DFT results

Task: estimate the r2SCAN+rVV10//rev-vdW-DF2 result for the elementary step CCHC* → CHC* + C* over Rh(211) in the presence of 19.7 preadsorbed O* per nm² (slab cell with a surface area of 1.07 nm²) (remark: the same calculation in rev-vdW-DF2 missed its lab check on clean surfaces' barriers; the surface itself rearranges; the energy of spin polarization is rev-vdW-DF2's; the layer rearranges into a higher form than its reference, and a lower one may exist; may include a further rebuilding of the surface; the slab's lower magnetic state isn't used).
Answer: activation barrier from the adsorbed reactant 2.24 eV

Task: estimate the rev-vdW-DF2 result for the reaction Ru(C2H5)Cp(CO)2* → Ru(C2H5)Cp(CO)* + CO* on Ru(0001) precovered with 5.0 O per nm² (1.59 nm² cell) (remark: this method missed its lab check on clean surfaces' barriers).
Answer: activation barrier from the adsorbed reactant 0.07 eV, energy of the transition state relative to the gas-phase reactant -2.18 eV and energy of the transition state less that on the clean surface, both relative to the gas 0.50 eV

Task: estimate the r2SCAN+rVV10//rev-vdW-DF2 result for adsorbed SiFN(CH<sub>3</sub>)<sub>2</sub> splitting into adsorbed N(CH<sub>3</sub>)<sub>2</sub> and SiF on tetragonal MoSi<sub>2</sub>(110) with Mo/Si termination (remark: the same calculation in rev-vdW-DF2 missed its lab check).
Answer: activation barrier from the adsorbed reactant 0.99 eV

Task: estimate the r2SCAN+rVV10//rev-vdW-DF2 result for the reaction CH2CCH* → CHCCH* + H* on Hf/N-terminated HfN(100) (remark: the same calculation in rev-vdW-DF2 missed its lab check).
Answer: activation barrier from the adsorbed reactant 1.17 eV